Computed values

| Formula | Symmetry | System | Method | Remark | Isotropic hyperfine coupling constant of ⁶⁷Zn [MHz] | Zn-67 anisotropic HFCC A_dip (A∥ = A_iso + 2A_dip) [MHz] |
|---|---|---|---|---|---|---|
| InGaZnO4 | P2/m | (v_In–H_i) defect complex, Ga and Zn ordered in rows, charge -1, spin 1/2, on the In site with 6 O at a mean 2.19 Å, about Cs symmetry, nucleus: Zn with 5 O at 1.97 to 2.20 Å, 2.02 Å from the atom with the most spin | PBEsol on HSE06 geometries | the isotropic part lacks core polarization | -24.6 | 6.52 |
| wurtzite ZnO | P63mc | Al on Zn's site next to a vacancy of Zn, charge +1, spin 1, about Cs symmetry, nucleus: Zn with 4 O at 1.93 to 2.01 Å, 2.01 Å from the atom with the most spin, mean of 2 alike | r²SCAN on HSE06 geometries | the isotropic part lacks core polarization | -9.91 | 1.30 |